Computed values

According to PBEsol ΔSCF on r2SCAN+rVV10 geometries, a surface W atom (bonded to H and 10 W, and to C of the adsorbate; level with the adsorbate-free surface's top heavy atom; one of 2 alike) beside intact adsorbed (2,4-dimethylpentadienyl)(ethylcyclopentadienyl)ruthenium on pristine W(110) (surface concentration Γ = 0.88 nm⁻²) (remark: its lab check passed, but had no case like this; partly dissociated, with a bond stretched by over 18%) has a binding energy of the W 4f7/2 photoemission line (zero at the Fermi level, calibrated using one measured line) of 31.29 eV and a XPS chemical shift of W 4f7/2 from the substrate component of -0.10 eV.